a cubic TiPdNiGa(110) slab (F-43m, No. 216) (4.2 Å thick layer) was studied in vdW-DF-cx, where its work function equals 4.4 eV.

Within HSE, Na on the Li site in rhombohedral Li6UO6 (R-3m, No. 166) (dopant: Na, 16.7%) is found to have a calculated widest gap near the Fermi level of 4.149 eV and a calculated gap between filled and empty levels of 4.149 eV.

In on the Bi site (site 1 of 2) in tetragonal Ca8Bi5S (I-4, No. 82) (1 out of 10) was studied in r²SCAN, where its substitution energy equals 1.6 eV.

Within HSE, P on the O site (next to 1 Ge) in hexagonal Bi2Ge3O9 (P63/m, No. 176) (1 out of 18) is found to have a calculated gap between filled and empty levels of 1.918 eV, a net spin moment of the cell of 1 μB and a largest spin moment on one atom of 0.464 μB.

a tetragonal BaSr2Fe2O6(101) slab (I4/mmm, No. 139) (11.3 Å thick layer) was studied in HISS (remark: not the ground state), where its largest spin moment on one atom equals 4.066 μB.

The (010) surface of Cu2V2O7 (Fdd2) (10.2 Å film) was studied in r²SCAN (remark: not the ground state), where its largest spin moment on one atom equals 0.684 μB.

Within WC, a neutral Zr vacancy defect in cubic ZrCo4Au (F-43m, No. 216) (relative to the pure elements, supercell of 24 atoms) (remark: doubtful: it includes the strain energy of another functional's geometry) is found to have a formation energy of 5.4 eV.

a rhombohedral ordered AlP0.2As0.2Sb0.6(11-20) slab (R3m, No. 160) (6.3 Å thick layer) was studied in GGA-PBEsol, where its surface energy equals 0.7 J/m².

Within rVV10, the (10-10) surface of Mg5Cu (P-62m) (13.8 Å film) is found to have a work function of 3.6 eV.

Within r²SCAN, tetragonal ZrNi6Al (P4/mmm, No. 123) is found to have a lattice constant a of 3.665 Å and a lattice constant c of 7.067 Å.

A neutral N vacancy (site 4 of 4) in SrMg3SnN4 (Cm) (27-atom cell, from the pure elements) was studied in PBEsol+D3(BJ) (remark: doubtful: it includes the strain energy of another functional's geometry), where its formation energy equals 3.0 eV.

Neutral Pt on the Se site (site 4 of 6) in trigonal Hf4PtSe6Te4 (P3m1, No. 156) (relative to the pure elements, supercell of 45 atoms) was studied in r²SCAN+SOC (remark: doubtful: it includes the strain energy of another functional's geometry), where its formation energy equals 2.1 eV.